compound & symmetry & theory & width of the energy range where the principal components of Re ε differ in sign [eV] & average interband contribution to Im(ε) in the 800–2500 nm range \\
\hline
Ga₈RhZr₂ & P4/mmm & r2SCAN meta-GGA & 0.00 & 39 \\
AlPt₂Zr₂ & P4/mbm & r2SCAN meta-GGA & 0.00 & 36 \\
NbN & P6̄2m & r2SCAN meta-GGA & 0.00 & 17 \\
Pd₂Mg₄Y & P4₂/mnm & r2SCAN meta-GGA & 0.00 & 55 \\
Nb₁₄TaTi & Cmmm & r2SCAN meta-GGA & 0.00 & 25 \\
CaZn4Ga3 & P4/mmm & r2SCAN meta-GGA & 0.00 & 33 \\
Y4AgTeSe2 & P2/m & r2SCAN+rVV10 & 0.00 & 24 \\
Pd₈HfMg₂ & C2/m & r2SCAN meta-GGA & 0.00 & 39 \\